First-principles data

Task: estimate the revPBE result for a two-dimensional crystal of VSnS3Se (#11) (thickness 1 layer).
Answer: magnetic moment 0.15 μB per atom

Task: estimate the DFT (LDA) result for a sheet of MnPSe3 (C2/m) (2 layers).
Answer: magnetic moment 0.93 μB per atom

Q: What does LDA (VWN) give for a two-dimensional crystal of VTaTe4 (#10) (thickness 1 layer)?
A: The magnetic moment is 0.19 μB per atom.

Q: What does DFT-PBE give for La3GdPt4Bi4 (P-43m)?
A: The magnetic moment is 0.58 μB per atom.

Q: What does DFT-PBEsol give for CuC2N2S2 (P-1) (remark: not the ground state; doubtful: the run may have ended in a false, metastable or unconverged electronic or spin state)?
A: The magnetic moment is 0.00 μB per atom.

Task: estimate the DFT-PBEsol result for the (010) surface of SrCuFeO3 (Amm2) (3.9 Å film).
Answer: magnetic moment 0.61 μB per atom

Task: estimate the DFT-PBEsol result for Ti2FeCo (P4/mmm).
Answer: magnetic moment 0.20 μB per atom

Task: estimate the DFT (LDA) result for Fe2CoNi (#123).
Answer: magnetic moment 1.16 μB per atom

Task: estimate the RPBE result for the (111) surface of Co (Fm-3m) (14.2 Å film).
Answer: magnetic moment 1.70 μB per atom

Q: What does DFT-PBEsol give for a (111)-oriented L12 Pd3Fe surface (8.8 Å slab)?
A: The magnetic moment is 1.05 μB per atom.

Q: What does PBE+D3(BJ) give for a sheet of VPtSSe3 (Pm) (2 layers)?
A: The magnetic moment is 0.16 μB per atom.

Task: estimate the DFT-r2SCAN result for the (001) surface of beta-FeB (Pnma) (5.9 Å film).
Answer: magnetic moment 1.09 μB per atom

Q: What does RPBE give for the (110) surface of CoCu2 (I4/mmm) (8.7 Å film)?
A: The magnetic moment is 0.56 μB per atom.

Q: What does DFT-PBEsol give for a (110) slab of MnCo2Si (thickness t ≈ 8 Å)?
A: The magnetic moment is 1.09 μB per atom.

Task: estimate the DFT-PBE result for the (110) surface of Rb2KCrF6 (Fm-3m) (9.5 Å film).
Answer: magnetic moment 0.30 μB per atom

Task: estimate the DFT-PBE result for CoAg (#166).
Answer: magnetic moment 0.86 μB per atom

Q: What does r²SCAN+D3(BJ) give for a two-dimensional crystal of NaTiWO4 (#156) (2L)?
A: The magnetic moment is 0.10 μB per atom.

Task: estimate the DFT-PBEsol result for ZrV (Pm-3m).
Answer: magnetic moment 1.08 μB per atom

Q: What does DFT-PBEsol give for a (110)-oriented L21 VMn2Si surface (5.9 Å slab) (remark: doubtful)?
A: The magnetic moment is 0.54 μB per atom.

Task: estimate the DFT-PBE result for a (001) film of PtNi2 (about 12 Å thick ({110} on the underlying cubic axes), with Pd for the outermost Ni).
Answer: magnetic moment 0.45 μB per atom

Task: estimate the DFT-HSE06 result for KMnS2 (C2/c).
Answer: magnetic moment 0.50 μB per atom

Task: estimate the DFT-PBEsol result for a (0001)-oriented corundum divanadium trioxide surface (#167) (9.5 Å slab).
Answer: magnetic moment 0.54 μB per atom

Task: estimate the WC result for a (110)-oriented RhCoAl2 surface (#123) (8.3 Å slab).
Answer: magnetic moment 0.08 μB per atom

Task: estimate the PBE+U result for olivine-type lithium iron(II) arsenate (remark: not the ground state).
Answer: magnetic moment 0.57 μB per atom

Task: estimate the DFT (LDA) result for a (100)-oriented MgFeF4 surface (#65) (13.3 Å slab).
Answer: magnetic moment 0.67 μB per atom

Q: What does LDA (VWN) give for MnCoNi6 (#123)?
A: The magnetic moment is 1.04 μB per atom.

Task: estimate the DFT-PBE result for Fe4Pt2NiPdB4 (#38).
Answer: magnetic moment 0.73 μB per atom

Q: What does DFT-PBE give for a (001)-oriented rock salt nickelous oxide surface (4.2 Å slab) (remark: not the ground state; doubtful)?
A: The magnetic moment is 0.88 μB per atom.

Task: estimate the DFT-PBE result for a two-dimensional crystal of VCrBr6 (remark: doubtful).
Answer: magnetic moment 0.62 μB per atom

Task: estimate the DFT-PBEsol result for a (010)-oriented CoNiCu surface (#44) (5.4 Å slab).
Answer: magnetic moment 0.82 μB per atom

Task: estimate the DFT (LDA) result for a (110)-oriented B2 CoFe surface (4.0 Å slab).
Answer: magnetic moment 2.21 μB per atom

Task: estimate the vdW-DF result for ordered Mn2RuSi0.75Ge0.25 (#215) (remark: doubtful).
Answer: magnetic moment 0.50 μB per atom